Task: estimate the DFT (PBEsol) result for a (100) slab of PtPdGeSi (Pmn2_1, orthorhombic) (3.6 Å thick layer).
Answer: density of states within about 0.2 eV of the Fermi level 0.581 states/eV per atom

Task: estimate the AM05 result for the (010) surface of orthorhombic PtSi (Pnma) (7.3 Å film).
Answer: calculated band gap 0.0 eV
In experiments on bulk PtSi (B31, Pnma), the band gap is 0 eV (a metal, no gap).

Task: estimate the DFT (PBEsol) result for a (010) slab of GeSi5 (Imm2, orthorhombic) (H-capped slab of thickness 17.4 Å).
Answer: distance between the film's outermost nuclei other than H 15.47 Å and shortest distance between two atoms other than H 2.346 Å

Task: estimate the optB88-vdW result for Pt3Pd2 (C2/m, monoclinic) (remark: doubtful).
Answer: density of states within about 0.4 eV of the Fermi level 1.499 states/eV per atom

Task: estimate the PET-OMat-S (machine-learned potential) result for a (001) slab of KNa2SbS4 (I-42m, tetragonal) (3.9 Å thick layer).
Answer: surface energy 0.1 J/m²

Q: What does r2SCAN+D3(BJ) give for a 2D sheet of In4TeSeS2 (Cm, monoclinic) (number of layers: 2)?
A: The mean distance to the nearest neighbour is 2.583 Å, the height between the outermost atoms is 14.20 Å and the mean spacing of the layers is 8.604 Å.

Task: estimate the DFT (PBE) result for wurtzite indium nitride.
Answer: formation energy 0.1 eV per atom
Experimentally, it has a formation enthalpy of -4.1 kcal/mol (298.15 K).

Task: estimate the DFT (PBEsol) result for copper selenate (Cmcm, orthorhombic).
Answer: magnetic moment 0.2 μB per atom

Q: What does WC give for a (001) slab of CoNiSi4 (C2/m, monoclinic) (12.8 Å thick layer)?
A: The work function is 4.9 eV.

Q: What does DFT-LDA give for a (010) slab of marcasite-type osmium diphosphide (8.8 Å thick layer) (remark: doubtful: the gap is so narrow that the bands may be crossed or inverted)?
A: The calculated smallest direct gap is 0.615 eV.

Task: estimate the DFT (PBEsol) result for Zn substituting for Al in Li3Al2 (R-3m) (7.14% Zn).
Answer: density of states within about 0.4 eV of the Fermi level 0.205 states/eV per atom

Task: estimate the WC result for a (001) slab of ScAlN2 (I4_1/amd, tetragonal) (4.2 Å thick layer) (remark: doubtful: it includes the strain energy of another functional's geometry).
Answer: surface energy 1.5 J/m²

Q: What does WC give for substitutional Sb on the Ti site in SnTi2O6 (C2, monoclinic) (1 out of 8) (remark: doubtful: it includes the strain energy of another functional's geometry)?
A: The substitution energy is 7.3 eV.

Task: estimate the DFT (PBE) result for TiSnS4 (Imma, orthorhombic) (remark: doubtful: it includes the strain energy of another functional's geometry).
Answer: formation energy -0.8 eV per atom

Q: What does PET-OMat-S (machine-learned potential) give for CoNiB2 (Amm2)?
A: The bulk modulus is 275 GPa.

Q: What does DFT (r2SCAN) give for PbSi4C5 (I-4, tetragonal)?
A: The calculated widest gap near the Fermi level is 2.295 eV and the calculated gap between filled and empty levels is 2.295 eV.

Task: estimate the DFT (PBE) result for Al (Fm-3m).
Answer: density of states within about 0.4 eV of the Fermi level 0.423 states/eV per atom

Q: What does PW91 give for a (110) slab of fluorite-type cobalt disilicide (3.8 Å thick layer) (remark: doubtful: it includes the strain energy of another functional's geometry)?
A: The surface energy is 1.5 J/m².

Q: What does hybrid DFT (HSE06) give for a (110) slab of zinc-blende boron phosphide (F-43m, cubic) (9.6 Å thick layer)?
A: The electron affinity is 4.8 eV.

Task: estimate the rev-vdW-DF2 result for Sc2Ge2Se5 (P-3m1, trigonal).
Answer: calculated band gap 0.8 eV

Task: estimate the DFT (PBE) result for a (100) slab of cassiterite (tin dioxide) (7.3 Å thick layer).
Answer: electron affinity 6.4 eV
Experiment gives SnO2 (P42/mnm) an electron affinity of 4.5 eV.

Q: What does DFT (PBEsol) give for GaAl6P7 (Cm, monoclinic)?
A: The lattice constant a is 6.696 Å, the lattice constant b is 3.866 Å and the lattice constant c is 22.20 Å.

Task: estimate the DFT (PBEsol) result for PtGa4 (Ccce).
Answer: lattice constant a 5.472 Å, lattice constant b 11.55 Å, lattice constant c 5.545 Å, density 8.979 g/cm³, mean distance to the nearest neighbour 2.571 Å and shortest distance between two atoms 2.571 Å

Task: estimate the LAK result for AlTaO4 (Cmc21) (remark: doubtful: it includes the strain energy of another functional's geometry).
Answer: formation energy -3.0 eV per atom

Task: estimate the DFT-LDA result for a 2D sheet of Bi2InSbS2Te4 (Pm, monoclinic) (number of layers: 2).
Answer: electron effective mass 0.13 electron masses

Task: estimate the DFT (PBEsol) result for Se2SiO6 (P21/c) (remark: doubtful).
Answer: electron effective mass 1.14 electron masses

Q: What does hybrid DFT (HSE06) give for the (100) surface of LiSbTe2 (P-421m) (14.6 Å film)?
A: The calculated band gap is 0.8 eV.

Q: What does DFT (PBEsol) give for a neutral In antisite on the Te site in indium monotelluride (I4/mcm, tetragonal) (In-rich limit, 32-atom supercell)?
A: The formation energy is 0.8 eV.

Task: estimate the PBE+D3 result for a (001) slab of LiAg2 (P2/m, monoclinic) (20.2 Å thick layer).
Answer: work function 3.4 eV

Task: estimate the SCAN result for tetragonal perovskite CsAgF3.
Answer: density of states within about 0.4 eV of the Fermi level 0.239 states/eV per atom

Q: What does DFT (PBE) give for a (100) slab of tungsten diphosphide (C2/m, monoclinic) (7.4 Å thick layer)?
A: The mean distance to the nearest neighbour is 2.436 Å, the distance between the film's outermost nuclei is 5.803 Å and the shortest distance between two atoms is 2.288 Å.

Task: estimate the vdW-DF-C09 result for the (001) surface of Ni3Ga4 (C2/m) (9.3 Å film).
Answer: surface energy 1.6 J/m²